At the HSE06 on r2SCAN geometries level, an O atom (bonded to 3 In and 1 Zn; 3.97 Å from the defect) at an O vacancy holding one H (charge -1; as H on metal; the missing O was bonded to 3 In and 1 Ga; nearest metals Ga at 2.0 Å, In at 2.3 Å, In at 2.3 Å, In at 2.8 Å and Zn at 3.5 Å) in amorphous multicomponent oxide with In, Ga and Zn cations in a mole ratio of 3:2:1 (remark: such values missed their lab check; a learned potential made the glass; it may ionize in a larger cell; metals trap two of the electrons, and in HSE06 such forms are almost never as stable as charge +1; includes a lasting rearrangement of the glass) shows an electric quadrupole coupling constant C_Q of the O-17 nucleus of 3.56 MHz.
According to scalar-relativistic PBE0, an isolated pair of neutral P and Rb atoms (lowest electronic state found, relative to the separate atoms) (remark: not checked against measurements) has an interaction energy at a separation of 0.5 Å of 1128.7 eV, an interaction energy at a separation of 0.6 Å of 635.1 eV, an interaction energy at a separation of 0.7 Å of 387.5 eV, an interaction energy at a separation of 0.8 Å of 254.0 eV, an interaction energy at a separation of 0.9 Å of 173.4 eV and an interaction energy at a separation of 1 Å of 117.5 eV.
At the HSE06 on r2SCAN geometries level, an O atom (neighbours Ga at 1.85 Å (which has 4 O), Ga at 1.90 Å (3 O), Zn at 2.27 Å (5 O), In at 2.36 Å (5 O); 2.69 Å from the defect) at an O vacancy (charge +1; the missing O was bonded to 2 In and 1 Ga; nearest metals Ga at 1.9 Å, In at 2.1 Å, In at 3.0 Å, Ga at 3.7 Å and Ga at 3.7 Å) in amorphous form of InGaZnO4 (remark: not checked against measurements; a learned potential made the glass; it may ionize in a larger cell; this form is never the stable one in HSE06) shows a ¹⁷O isotropic hyperfine coupling constant of -140 MHz, a principal value of A(¹⁷O) with the smallest magnitude of -126 MHz, an intermediate-magnitude principal value of the ¹⁷O hyperfine tensor of -126 MHz and a principal ¹⁷O hyperfine coupling constant of largest magnitude of -168 MHz.
At the r2SCAN with semicore states level, a Zn atom (bonded to 5 O at 1.95 to 2.24 Å) in amorphous InZnO_x (In/Zn = 1/5) (quenched, defect-free, sample ID 2) (remark: such values missed their lab check; a learned potential made the glass) shows a QCC C_Q for Zn-67 of -18.4 MHz.